Q: What does DFT-HSE06 give for an atomically thin sheet of Zr$_{4}$Se$_{4}$TeS$_{3}$ (remark: doubtful)?
A: The IP is 6.0 eV.

Task: estimate the DFT-PBE result for an atomically thin sheet of HfTiS$_{4}$.
Answer: IP 6.1 eV

Q: What does HSEsol give for an atomically thin sheet of SiS$_{2}$ (keeping the GeS$_{2}$ lattice)?
A: The IP is 6.6 eV.

Task: estimate the DFT (LDA) result for a two-dimensional crystal of GeBiSbTe₄ (-1.5% uniaxial strain along the shortest lattice vector) (remark: doubtful).
Answer: IP 4.5 eV